a-HfO$_2$ (6.7 OH/nm²), HfCl4 adsorbed on a full inhibitor layer of pivalic acid (bound by tBuCOOH + OH* → C5H9O2* + H2O; 3.3 per nm²), surface cell area 1.19 nm² by HSE06-D3(BJ)//r2SCAN+rVV10 (remark: not checked against measurements; it binds more strongly between the inhibitors; one patch of a glass that a learned potential made) => non-dissociative adsorption energy (negative if bound) -0.55 eV